Simulation summary

Compound	Symmetry	System	Functional	Remark	Result
bixbyite scandium(III) oxide	-	Au-on-Sc substitution (Au_{Sc}), Wyckoff position 24d, coordinated by 6 O at an average distance of 2.12 Å	r2SCAN	-	minimum Au–O interatomic distance in charge state +1 2.00 Å; off-centre displacement of the Au atom at charge +1 0.08 Å; minimum Au–O interatomic distance in charge state -2 2.02 Å; off-centre displacement of the Au atom at charge -2 1.09 Å
YAG (yttrium aluminum garnet)	Ia3̄d	Au-on-Al substitution (Au_{Al}), Wyckoff position 24d, coordinated by 4 O at an average distance of 1.77 Å	HSE06	this charge state isn't settled	minimum Au–O interatomic distance in charge state +4 1.91 Å; off-centre displacement of the Au atom at charge +4 1.14 Å; minimum Au–O interatomic distance in charge state +1 1.91 Å; off-centre displacement of the Au atom at charge +1 0.72 Å; minimum Au–O interatomic distance in charge state 0 1.90 Å; off-centre displacement of the Au atom at charge 0 0.76 Å
magnesium aluminum oxide spinel	-	Au-on-Al substitution (Au_{Al})	HSE06	this charge state isn't settled	minimum Au–O interatomic distance in charge state +2 1.97 Å; off-centre displacement of the Au atom at charge +2 0.01 Å; minimum Au–O interatomic distance in charge state +1 1.99 Å; off-centre displacement of the Au atom at charge +1 0.00 Å; minimum Au–O interatomic distance in charge state 0 2.00 Å; off-centre displacement of the Au atom at charge 0 0.00 Å